Simulation summary

Rh3CrTi4 (P4/mmm) was studied in r2SCAN, where its free-carrier plasma frequency equals 4.05 eV, its rms electron group velocity at EF equals 3.40 ×10⁵ m/s, its bulk resistivity × electron mean free path equals 10.7 ×10⁻¹⁶ Ω m², its lowest Drude plasma frequency equals 2.60 eV, its maximum plasma frequency equals 4.61 eV and its resistivity scaling figure of merit ρλ for the best axis equals 8.40 ×10⁻¹⁶ Ω m².
Within r2SCAN, InMgGe (P-62m) is found to have a free-carrier plasma frequency of 5.20 eV, an rms electron group velocity at EF of 8.64 ×10⁵ m/s, a bulk resistivity × electron mean free path of 16.6 ×10⁻¹⁶ Ω m², a lowest Drude plasma frequency of 4.31 eV, a maximum plasma frequency of 6.62 eV and a resistivity scaling figure of merit ρλ for the best axis of 10.6 ×10⁻¹⁶ Ω m².